Calculated properties

cubic KRbHfCl6 [F-43m, cubic] by GW (G0W0@PBE) -> calculated band gap 6.96 eV